Simulation summary

[HSE06 ΔSCF on r²SCAN geometries] gallium nitride (GaN), complex of a Ge dopant on a Ga site and a Sc dopant on a Ga site, charge +1, atom: Sc with 4 N at 2.05 to 2.10 Å, part of the defect (remark: such values missed their lab check, which had only other elements): Sc 2p BE shift referenced to the scandium-on-gallium defect with charge 0 = 0.52 eV
[PBEsol ΔSCF on r²SCAN geometries] hafnium zirconium oxide (HfZrO4) (Pc), complex of a Sc dopant on a Hf site and a Ta dopant on a Hf site, polar orthorhombic phase, Hf and Zr in alternate (001) planes, charge 0, atom: Sc with 7 O at 2.06 to 2.42 Å, part of the defect (remark: such values missed their lab check, which had only other elements): Sc 2p BE shift referenced to the scandium-on-hafnium defect with charge -1 = 0.15 eV
[PBEsol ΔSCF on r²SCAN geometries] monoclinic ZrO2, complex of a Sc dopant on a Zr site and the O vacancy, charge -1, on the O site with 4 Zr at 2.15 to 2.27 Å, atom: Sc with 6 O at 2.05 to 2.30 Å, part of the defect (remark: such values missed their lab check, which had only other elements): Sc 2p BE shift referenced to the scandium-on-zirconium defect with charge -1 = -0.70 eV
[r²SCAN ΔSCF] aluminum nitride (AlN), complex of a Sc dopant on an Al site and the N vacancy, charge +1, atom: Sc with 4 N at 2.02 to 2.88 Å, part of the defect (remark: such values missed their lab check, which had only other elements): Sc 2p BE shift referenced to the scandium-on-aluminum defect with charge 0 = 0.76 eV, Sc 2p initial-state CLS vs. Sc_Al (q = 0) = 1.18 eV, final-state contribution to the Sc 2p core-level shift relative to Sc on the Al site in charge state 0 = -0.42 eV
[PBEsol ΔSCF on r²SCAN geometries] 4H-SiC, complex of a Be dopant on a Si site and a Sc dopant on a Si site, 4H polytype, charge -1, on the Si site with 4 C at 1.88 to 1.89 Å, atom: Sc with 5 C at 2.10 to 2.91 Å, part of the defect (remark: such values missed their lab check, which had only other elements; HSE06 may give another structure): Sc 2p BE shift referenced to the scandium-on-silicon defect with charge -1 = 0.69 eV